Simulation summary

1. Co3Ti(PO4)4 (Pm): r2SCAN+U gap slope with pressure -9.4 meV/GPa, theoretical gap slope with log volume 0.60 eV, theoretical least direct gap slope with log volume 0.13 eV, log moment slope with log volume 0.04, hydrostatic bulk modulus 63.7 GPa